Computed values

tetragonal CsKCa2Bi2 (No. 99); TPSS; median of the energy distribution of optical transitions: 3.098 eV
C14H12Cl6Si2 (P-1), at 0.5 GPa; rVV10 (remark: doubtful); hole eff. mass (directional harmonic avg.): 5.612 m_0
Sc4SbTe4 (C2/m), -2% uniaxial strain along [001]; PET-OMAD-S (machine-learned potential); strain energy: 1.912 meV atom⁻¹; applied uniaxial stress (σ > 0 for tension): -1.149 GPa
monoclinic NbSn2PtTe7Se (No. 6); HSE06; density of states N(E) averaged over approximately EF ± 0.4 eV: 0.342 states/eV per atom
triclinic C26H12S8 (No. 2); PBEsol+D3(BJ) (remark: doubtful); electron band mass: 3.18 m_0
tetragonal La4Ni8AgAuSb6 (No. 121); r2SCAN; formation energy from the elements: -0.70 eV atom⁻¹
orthorhombic Hf3Bi2Sb (No. 63); vdW-DF3-opt1; theoretical bandgap: 0.00 eV
rhombohedral MgTi3Ni4 (No. 166); r2SCAN; elastic constant C33: 202.2 GPa; elastic constant C44: 55.68 GPa; Poisson's ratio (Voigt–Reuss–Hill average): 0.330; polycrystalline longitudinal sound velocity: 5.955 km/s; polycrystalline transverse sound velocity: 3.002 km/s; elastic Debye temperature θD: 421.1 K